Calculated properties

Crystal & Symmetry & System & Theory & Computed band gap with spin-orbit coupling, negative for an overlap [eV] \\
\hline
α-PdCl$_2$ & - & temperature: 600, doping: 21 & r²SCAN & 0.76 \\
Sc3C2Cl & P-3m1 & temperature: 600, doping: 21 & r2SCAN's bands with HSE06's correction to the gap (with spin-orbit coupling) & 1.22 \\
SrSiH$_6$ & R$\bar{3}$m, No. 166 & temperature: 600, doping: 21 & r2SCAN's bands with HSE06's correction to the gap (with spin-orbit coupling) & 2.98 \\
TlAg$_3$TiSe$_4$ & P$\bar{4}$3m, No. 215 & - & r2SCAN's bands with HSE06's correction to the gap (with spin-orbit coupling) & 2.08 \\